compound  space group  case  method  remark  result
amorphous In-Ga mixed oxide with a molar In-to-Ga ratio of 1:1  -  O atom (bonded to 1 In and 2 Ga; 1.63 Å from the defect) at interstitial H (charge -1; as a hydroxyl; nearest metals Ga at 2.3 Å, Ga at 2.6 Å, In at 2.6 Å, Ga at 2.6 Å and In at 2.7 Å)  DFT-r2SCAN  such values missed their lab check; a learned potential made the glass; metals trap two of the electrons, and in HSE06 such forms are almost never as stable as charge +1; includes a lasting rearrangement of the glass  ¹⁷O C_Q 3.08 MHz; asymmetry parameter η of the electric field gradient tensor 0.65
missing O atom near the interface of an Al2SiO5 film on GaN(0001)  -  3.0 Å into the amorphous Al2SiO5 from interface 1, the Ga face, (0001), of GaN against Al2SiO5, total charge +1, reaction: H in the O vacancy → the vacancy + H on a nearby anion  DFT-HSE06  one path at one site in one model; the products have a lower arrangement; not checked against measurements  backward barrier 0.91 eV; ΔE = E_final − E_initial 1.06 eV
HZO  No. 7  Al_Hf-N_O pair, polar orthorhombic phase, Hf and Zr in alternate (001) planes, charge +1, spin 1/2, on the O site with 2 Hf and 1 Zr at a mean 2.11 Å, about C1 symmetry, nucleus: Al with 4 O at 1.81 to 2.00 Å and 1 N at 1.93 Å, part of the defect, 1.93 Å from the atom with the most spin  DFT-HSE06  -  quadrupole coupling constant C_Q(²⁷Al) -9.78 MHz; η_Q 0.52; spin-up minus spin-down electron count in the atom's Voronoi cell -0.004 electrons; atomic s spin population ρ_s (PAW sphere) -0.004 electrons; p-orbital spin population in the atom's PAW sphere -0.004 electrons
hydroxylated m-HfO2(001) at a bridging OH coverage of 7.6 nm⁻²  -  surface Hf atom (bonded to 6 O, and to O of the adsorbate; 1.1 Å below the adsorbate-free surface's top heavy atom) beside reacted hexafluoroacetylacetone (enol) (split into C5HF6O2 (on Hf) and H (on O)), coverage 0.95 per nm²  r2SCAN ΔSCF on r2SCAN+rVV10 geometries  its lab check passed, but had no case like this; its calibration, in a metal, may not carry over; other products may be lower; less sure for a transition metal in a compound  Hf 4f7/2 core-level binding energy (CLBE, from the surface's pre-adsorption vacuum level, aligned to one measured peak) 21.85 eV
the second intermediate in the aqueous oxidation of the Ge-Ge bond of GeH2(OH)-GeH3 (a cluster model of germanium) by H2O2 with HCl  -  3 further explicit waters, etchant at 1 mol/L, its parts already together, multistep oxidation; at this point: adduct  B3LYP-D4/C-PCM  -  Ge–Ge distance to the leaving group 2.439 Å
CH3CH(CH3)NCHCH3* → CH3CH(CH3)NCCH3* + H* on θ-CuAl2(101) (Al/Cu-terminated)  -  -  r2SCAN+rVV10//rev-vdW-DF2  the same calculation in rev-vdW-DF2 missed its lab check  reaction barrier measured from the adsorbed reactant 0.74 eV; TS energy vs. gas-phase reactant -0.68 eV
Si-O bond cleavage in Si(C(CH3)3)(OH)2-OSiH3 by HF plus H3O⁺ in aqueous solution (low-k film or silane monolayer cluster model)  -  3 further explicit waters, etchant at 1 mol/L, its parts already together, associative path  ωB97M-V/SMD//B3LYP-D4  this method missed its lab check  electronic part (gas phase) of the Gibbs activation barrier at 25 °C -71.5 kJ mol⁻¹; contribution of implicit solvation to the free energy of activation at 25 °C 76.5 kJ mol⁻¹; zero-point energy contribution to the Gibbs free energy of activation at 25 °C 11.4 kJ mol⁻¹; thermal correction to ΔH‡ at 25 °C (ZPE not included) -2.5 kJ mol⁻¹; entropy term (-TΔS) of the free energy barrier at 25 °C 61.6 kJ mol⁻¹
SiH3Cl adsorbate on the Si termination of TiSi2(111) (C54 structure) with an existing bromine adlayer of 8.8 atoms nm⁻²  -  1.36 nm² cell  rev-vdW-DF2  the surface itself rearranges; the layer rearranges into a lower form than its reference; the search may have missed a lower arrangement of the layer; may include a further rebuilding of the surface; the layer is metastable  length of the Si–H bond in the adsorbed state 1.49 Å; length of the Si–Cl bond in the adsorbed state 2.08 Å
α-cristobalite SiO2(101) with a single-silanol surface concentration of 4.9 × 10¹⁴ cm⁻²  -  reaction O-InMe2* + H2O2 → O-InMe(OMe)* + H2O (oxidant's insertion; following O-H* + InMe3 → O-InMe2* + CH4; the grafted In is bonded to one O and one OH of the surface), 1.63 nm² cell  RPBE//r2SCAN+rVV10  not checked against measurements; a higher saddle may lie on the way; other bonds change too; the path ends above the lowest product, and the step's own rise may be far lower  overall ΔE‡ including the desorption step (greatest rise from any state to any that follows it) 0.97 eV
Si-O• centre near the interface of SiO2 on Si(001), model 3  -  5.3 Å into the amorphous SiO2 from interface 1, total charge 0, reaction: O-H + H′2 → O-H′ + HH′  RPBE  one path at one site in one model; the same calculation in HSE06 missed its lab check  relative energy of the initial configuration (zero: neutral passivated defect alone + gaseous H2) 0.37 eV; energy of the activated complex (ref. charge-neutral passivated site alone and free H2) 2.98 eV
rutile titanium dioxide  No. 136  Ru_Ti, charge 0, spin 1, about D2h symmetry, nucleus: Ti with 6 O at 1.91 to 1.99 Å, 3.59 Å from the atom with the most spin, mean of 4 alike  DFT-HSE06  not checked against measurements  ⁴⁷Ti quadrupolar coupling constant -18.5 MHz; η_Q 0.28
magnesium aluminate spinel  -  Li_Al  r2SCAN with HSE06 band edges + a polaron self-interaction correction  -  zero-phonon line for electron capture in charge state -1 4.40 eV; d_FC (electron capture, initial charge state -1) 1.32 eV; average phonon energy for electron capture in charge state -1 76 meV; Huang–Rhys factor (lower bound) for electron capture in the -1 charge state 17.4; classical barrier for electron capture by multiphonon emission at a center of charge -1 1.81 eV; photoluminescence linewidth at 300 K for recombination of a conduction-band electron with the defect in charge state -1 0.79 eV